Computed values

At the linear response in r2SCAN level, Ti3Ru3AsP2 (space group P-6) shows an EPC constant λ of 1.27.
At the r2SCAN level, the (021) CdOZr$_3$ surface (space group Cmcm, no. 63) shows an E$_{vac}$ − E$_F$ of 4.1 eV.
At the Meep, on r2SCAN level, As$_3$Ga$_4$N (space group P-43m, no. 215) shows a 365 nm extinction ratio as a wire-grid polarizer of 22.0 dB and a transmittance of the wire-grid polariser at a wavelength of 365 nm of 67 %.
According to r2SCAN+rVV10, CaCd$_2$Sb$_2$ (space group P-3m1, no. 164) has a mass per unit volume of 5.94 g/cm3, a decomposition energy (negative if stable) of -56 meV atom⁻¹ and a cohesive energy of the solid of 2.67 eV/atom.
At the r2SCAN level, the (100) AlW$_3$ surface (space group Fm-3m, no. 225) shows a surface energy γ of 2.9 J m-2.
At the r2SCAN level, N$_4$NiSc$_4$ (space group I4/mmm, no. 139) shows a ΔH$_f$ of -1.9 eV/atom.
According to r2SCAN, DyMgNi4H6 (space group F-43m) has a ΔH$_f$ of -0.3 eV/atom.
According to r2SCAN+DMFT at 600 K with no U on the anions, Nb$_3$O$_5$V (space group P-1, no. 2) (double counting: following, bands: r2scan, kelvin: 600, wavelength: 633) has a computed paramagnetic bandgap E$_g$ in the dynamical mean-field theory optics calculation of 1.2 eV, a reflectivity at 633 nm (DMFT) of 39 %, a DMFT absorption coefficient at 633 nm of 21.4 per μm, a photon energy at which an insulator's DMFT absorption coefficient reaches 5 μm⁻¹ of 1.3 eV and a DMFT-calculated solar absorptivity of the insulator at a film thickness of 200 nm of 70 %.
At the r2SCAN+U level, Bi$_2$CrO$_6$Rh (space group R3, no. 146) shows a ΔH$_f$ of -1.5 eV/atom.
According to a model fitted to full electron-phonon transport (PBEsol, on bands fitted to HSE06's), ZnIn2GeP4 (space group I-42m) (carriers: electrons) has an optimal orientation-averaged n-type S²σ from a model fitted to full e-ph matrix elements of 23 μW/(cm K²).
At the r2SCAN+rVV10 level, Y3Au3BiSb3 (space group R3c) shows a bulk modulus K of 88 GPa.
According to r2SCAN, Pd3Cu2 (space group I4/mmm) has a mass per unit volume of 10.90 g/cm3, a cohesive energy of the solid of 4.11 eV/atom and a DOS at E$_F$ of 0.655 per eV per atom.